Computed values

[DFT (r2SCAN)] ordered Ga₀.₆₂₅Al₀.₃₇₅Sb (space group Cmm2), As at the Sb position (next to 3 Al and 1 Ga), 1 in 16: substitution energy = -0.5 eV
[r²SCAN+D3(BJ)] aluminate sodalite Sr₄Al₆O₁₂S, Ge at the Al position, 1 in 12: substitution energy = 6.0 eV
[DFT (PBEsol)] Nb₂MnSi₂ (space group P4/mbm), Sb at the Si position, 1 in 12 (remark: not the ground state): substitution energy = 2.4 eV
[DFT (PBEsol)] Ga₆NP₂As₃ (space group Pm), O at the N position, 1 in 4 (remark: doubtful): substitution energy = -2.5 eV
[SCAN+rVV10] niobium oxytriiodide (space group C2), Zr at the Nb position, 1 in 6 (remark: doubtful: it includes the strain energy of another functional's geometry): substitution energy = -1.3 eV
[vdW-DF2] Ge₇S₂SeTe₄ (space group Cm), Bi at the Te position (site 4 of 4), 1 in 12 (remark: doubtful: it includes the strain energy of another functional's geometry): substitution energy = 1.8 eV
[DFT (r2SCAN)] SrIrZn2 (space group P63/mmc), Li substituting for Zn, 1 in 16: substitution energy = 0.5 eV
[r²SCAN+SOC] Sr₂RhPtN (space group P4/mmm), C at the N position, 1 in 6: substitution energy = 1.7 eV